Simulation summary

## GeSiF6 (Fmmm)
r²SCAN+rVV10 shifted to the HSE06 gap results
refractive index at long wavelengths: 1.47
electronic permittivity: 2.17
refractive index at 589 nm: 1.49
birefringence at long wavelengths: 0.067
birefringence at 589 nm: 0.067
Abbe number: 43

## TlNi3O6 (C2/m)
r²SCAN+U shifted to the HSE06 gap results
refractive index at long wavelengths: 2.71
electronic permittivity: 7.35
refractive index at 589 nm: 3.60
birefringence at long wavelengths: 0.333
birefringence at 589 nm: 0.740
onset of direct absorption at 1 per μm: 1.95 eV